Calculated properties

Compound; Space group; System; Method; Result
MgIn2Po4; No. 82; -; hybrid DFT (HSE06); "theoretical largest energy gap near the Fermi level 1.001 eV; theoretical E_LUMO − E_HOMO 1.001 eV"
TaPt2Ni; Pmmn; (100) surface, 6.6 Å film; EAM (force field); specific surface energy 2.05 J m⁻²
ScNiSn; No. 189; neutral antisite Sn on the Sc sublattice, periodic cell with 27 atoms; DFT (r2SCAN); "mean outward displacement of first-shell atoms from the defect site 0.005 Å; maximum displacement of a host atom from its unrelaxed position 0.179 Å"
Sc2NiGa; P4/mmm; (110) surface, 4.5 Å film; hybrid DFT (HSE06); DOS near EF (about ±0.2 eV) 0.881 states/eV per atom